Simulation summary

At the DFT-LDA level, the (10-10) surface of CdMgCs2Br6 [P-3m1, No. 164] (slab thickness = 13.1 Å) (remark: doubtful: it includes the strain energy of another functional's geometry) shows a surface formation energy of 0.14 J/m^2.
At the DFT (PBE) level, the (11-20) surface of TiSiC2 [R3m, No. 160] (slab thickness = 8.0 Å) shows a mean NN distance of 1.898 Å, a slab thickness between the outermost nuclei of 6.626 Å and a shortest interatomic distance of 1.812 Å.
At the rev-vdW-DF2 level, a nanosheet of CoPI [Pca21, No. 29] (1 layer thick) (remark: doubtful: the cells may differ in a second way, such as a distortion that only some of them made, so their differences needn't come from the stated change) shows a cleavage energy Ecl of -0.02 J/m^2.
At the WC level, the (11-20) surface of In2CS [R3m, No. 160] (slab thickness = 9.6 Å) shows an electron affinity (EA) of 4.46 eV.
At the DFT-LDA level, the neutral lithium interstitial in Al4GaInP6 [C222, No. 21] (24-atom cell, μi = μi(pure element)) (remark: doubtful: it includes the strain energy of another functional's geometry) shows a defect formation energy of 0.26 eV.
According to DFT (PBEsol), the (100) surface of Al2Ga2Ce [I4/mmm, No. 139] (slab thickness = 4.2 Å) has a work function φ of 4.23 eV.
At the DFT (PBE) level, the (11-20) surface of AlTa [R-3m, No. 166] (slab thickness = 5.8 Å) shows a work function φ of 3.83 eV.
According to DFT-LDA, a (11-20) film of AlSb (about 11 Å thick, with As for the outermost Sb) has an ionisation energy of 5.42 eV.
According to DFT (PBE), AlAg3Cu2 [P2/m, No. 10] has a mean separation ⟨d⟩ between copper and its 12 closest neighbors of 2.808 Å and a mean separation ⟨d⟩ between silver and its 12 closest neighbors of 2.811 Å.
At the DFT (PBEsol) level, GaAl2InO6 [Cm, No. 8] shows a mass per unit volume of 5.072 g/cm³, a mean NN distance of 1.828 Å, a unit cell dimension a of 12.45 Å, a lattice constant b of 3.086 Å, a c lattice constant of 5.843 Å and an angle β between the conventional lattice vectors a and c of 102.6 °.
At the DFT (PBEsol) level, AlInO3 [Cm, No. 8] shows a mean separation ⟨d⟩ between indium and its 4 closest neighbors of 2.114 Å.
At the DFT (PBEsol) level, the (110) surface of 3C-SiC [F-43m] (7.7 Å film, hydrogen-capped) shows an electron affinity (EA) of 3.18 eV.